First-principles data

| compound | case | method | remark | result |
|---|---|---|---|---|
| Zn on Si's site near the interface of pseudomorphic Si0.75Ge0.25 on Si(001) | 2.0 Å into the Si from interface 1, at a site bonded to 4 Si | TASK | one site in one model; one charge is only metastable; a charge may be bound only by the small cell; the same calculation in HSE06 missed its lab check | transition level above valence band of Si0.75Ge0.25 (+1/0) -0.27 eV |
| P on Si's site near the interface of SiO2 on Si0.75Ge0.25(001) strained to Si | 4-coordinated site (all O) in amorphous SiO2, 1.1 Å away from interface 1 | TASK | one site in one model; the same calculation in HSE06 missed its lab check | transition level above valence band of Si0.75Ge0.25 (+1/-1) 0.69 eV |